Calculated properties

a-SiO₂ surface at a coverage of 4.1 OH/nm², band of the rock of CH3 bonded to C (mixed with the twist of CH2 bonded to C and Si; wag of CH2 bonded to C and Si; the higher in wavenumber of 2 such; one mode per cell) at the reacting site before the step O-H* + O-Si(nPr)Cl2* → (O)2Si(nPr)Cl* + HCl (earlier: Si(nPr)Cl3 binds at O-H and loses Cl as HCl), 1.5 nm² surface cell by GGA-PBEsol (remark: not checked against measurements; one small patch, and a learned potential made the glass) → infrared intensity (per cell, field normal to the surface) 0.0 km/mol